DFT results

Calculations on Sr₆ZnAl (Cmmm, #65) with GGA-PBEsol yield a volume of 40.0 Å³/atom.

Calculations on RbIrS₂ (P3̄m1, #164) with GGA-PBEsol yield a bulk modulus of 78 GPa.

With mBEEF, we obtain for HfZrTaNbSn₂ (C2, #5) a computed band gap of 0.00 eV.

With r²SCAN, we obtain for W5Mo7 (P2/m) (+2% biaxial strain in the (001) plane) a reflectance at 589 nm of 57.65 % and a refractive index at 193 nm of 1.071.

With GGA-PBEsol, we obtain for Cs3Cu2I (P4/mmm) (on the lattice of Cs3Au2I) an elastic constant C44 of 7.43 GPa.

With GGA-PBEsol, we obtain for ZnMn₂TiO₆ (R3, #146) ((0001) plane strained biaxially by +1.5%) a volume of 10.0 Å³/atom.

With r²SCAN, we obtain for Pt₂Ni₃Pb₄ (P3m1, #156) (using the Pt₂Ni₃Sn₄ cell parameters) a density of states within about 0.2 eV of the Fermi level of 0.455 states/eV per atom, a shear modulus (Hill average) of 53.11 GPa, a Young's modulus (Hill average) of 144.7 GPa, an elastic constant C11 of 236.9 GPa, an elastic constant C12 of 158.5 GPa and an elastic constant C13 of 127.8 GPa.

With HLE17, we obtain for Ni₄CrSe₈ (F4̄3m, #216) (remark: not the ground state) a net magnetic moment of 0.44 μB/atom.